B1 magnesium oxide, N(O)-V(O), charge +2, spin 1/2, about C2 symmetry, nucleus: O with 6 Mg at 2.06 to 2.18 Å, 2.89 Å from the atom with the most spin, mean of 2 alike; PBEsol on HSE06 geometries; isotropic ¹⁷O hyperfine constant A_iso -2.69 MHz; anisotropic ¹⁷O hyperfine coupling constant b (A∥ = a + 2b) -6.13 MHz; nuclear quadrupole coupling constant of ¹⁷O -0.64 MHz; net unpaired spin inside the atomic Voronoi polyhedron 0.036 electrons
wurtzite ZnO [P63mc], Cu on Zn's site next to interstitial H, net spin 1 μB at charge +1 and 0 μB at charge 0; HISS (remark: this method missed its lab check); transition level ε(+1/0) measured from the VBM 2.17 eV; transition level ε(+1/0) measured down from the CBM 1.30 eV